DFT results

With HSE, we obtain for CdHgSe2 (cadmium mercury selenide) (P4/mmm, tetragonal) (remark: doubtful) a CdSe–HgSe mixing energy (Fm-3m endmembers as reference) of 2.526 meV atom⁻¹.